{"compound": "CaMnRhP₂", "space_group": "I4̄m2", "system": "-0.5% uniaxial deformation along [100]", "method": "MACE-MPA-0 (machine-learned potential)", "average volume per atom [Å³/atom]": 15.6}
{"compound": "BaSr₂O₃", "space_group": "Immm", "method": "AFQMC", "atomisation energy per atom [eV/atom]": 5.163}
{"compound": "YBiO₄", "space_group": "P2/c", "method": "r²SCAN+rVV10", "computed minimum vertical band gap [eV]": 1.235}
{"compound": "Sr3La3P3TeSe2", "space_group": "Cm", "method": "MS0", "harmonic mean of the directional hole effective masses [m₀]": 0.741}
{"compound": "K2TlInCl8", "space_group": "I-4", "method": "r²SCAN", "frequency of the lowest Γ-point optical mode (negative values denote imaginary frequencies) [cm^-1]": 35.68, "mean high-frequency relative permittivity": 2.750, "static refractive index n(0) averaged over directions": 1.658, "birefringence (ne − no)": -0.011}
{"compound": "Ga₃Al₂PAs₄", "space_group": "R3m", "system": "-2.4% uniaxial deformation along [112̄0]", "method": "r²SCAN", "frequency of the lowest Γ-point optical mode (negative values denote imaginary frequencies) [cm^-1]": 48.09}
{"compound": "Cs₃AuBr₂", "space_group": "I4/mmm", "method": "rev-vdW-DF2", "conduction-band effective mass [m₀]": 0.49}
{"compound": "TiTa2W", "space_group": "P4/mmm", "method": "HISS+SOC", "computed bandgap energy [eV]": 0.00}
{"compound": "MgZnCd₃Te₅", "space_group": "P1", "method": "PET-OMat-S (machine-learned potential)", "bulk modulus K [GPa]": 36}
{"compound": "Zr₃C₂Si", "space_group": "P6₃/mmc", "method": "PET-MAD-S 1.6 (machine-learned potential)", "E_f [eV/atom]": -0.95}
{"compound": "CaIrZn", "space_group": "Imma", "method": "r²SCAN", "DOS within ~0.2 eV of EF [states/eV per atom]": 0.649, "Drude plasma energy ħω_p averaged over directions [eV]": 3.754, "bulk resistivity × MFP, directional mean [10⁻¹⁶ Ω m²]": 15.54}
{"compound": "CaGe2O5", "space_group": "P-1", "system": "+2% biaxial strain in the (100) plane", "method": "r²SCAN+D3(BJ)-ATM", "ΔE vs. the undeformed cell [meV per atom]": 8.497, "average in-plane normal stress (+ tensile, − compressive) [GPa]": 5.906}